Q: What does r²SCAN+U give for CoVO4 (010) (space group Cc)?
A: The anion-site hydrogen adsorption energy ΔE_ads is -1.60 eV.

Q: What does DFT-r2SCAN give for Ti6N (space group P-31m)?
A: The net magnetic moment μ is 0.00 μB/atom.

Task: estimate the DFT-r2SCAN result for PbScIn9Hf(BO3)12 (space group P3).
Answer: cell volume per atom 10.8 Å3/atom

Q: What does DFT-HSE06 give for Ag3Al2Si3BO12 (space group Cc)?
A: The ΔEf is -2.29 eV atom⁻¹.

Task: estimate the DFT-r2SCAN result for Sr2ZnTeO6 (space group P21/c).
Answer: cell volume per atom 12.6 Å3/atom

Task: estimate the DFT-r2SCAN result for AcOsGe3 (space group Pm-3n).
Answer: net magnetic moment μ 0.00 μB/atom

Q: What does HSE06+D3 give for CaAl2Si2As2 (space group R-3m)?
A: The calculated minimum direct band gap is 2.12 eV, the calculated Eg (with SOC) is 0.62 eV, the crystallographic density Dx is 3.33 g/cc and the formation energy ΔEcp relative to the most competing phases is 17 meV atom⁻¹.

Task: estimate the PBE0 result for GaTaO4 (space group I41md).
Answer: ΔEf -2.51 eV atom⁻¹

Q: What does DFT-r2SCAN give for the (112) surface of Ca5Pt3 (space group I4/mcm)?
A: The surface energy σ is 0.75 J m-2.

Q: What does DFT-r2SCAN give for LaNiGa (201) (space group Pnma) (ISPIN = 1)?
A: The work function Φ is 3.25 eV.

Q: What does DFT-HSE06 give for MgCd3Te4 (space group I-42m)?
A: The calculated VBM–CBM gap is 1.95 eV.

Task: estimate the DFT-r2SCAN result for MnIr2 (space group Cm).
Answer: modulus of elasticity in shear 136 GPa and tensile modulus 347 GPa

Task: estimate the DFT-r2SCAN result for the (210) surface of ThCu4Au (space group F-43m).
Answer: surface energy σ 1.71 J m-2

Q: What does DFT-PBEsol give for Li5Nb8O16 (space group P-3m1)?
A: The modulus of elasticity in shear is 57 GPa and the tensile modulus is 143 GPa.

Q: What does DFT-r2SCAN give for Mn3Co2Te (space group Cmcm)?
A: The highest magnetic moment on any atom is 3.87 Bohr magnetons, the volume magnetization μ0M is 0.00 T, the absolute value of the spin polarization at EF is 0.00 % and the energetic preference for ferromagnetism over the lowest-lying alternative ordering is -95 meV per magnetic atom.

Task: estimate the r²SCAN+rVV10 result for LiScSe2 (space group R-3m).
Answer: cell volume per atom 20.4 Å3/atom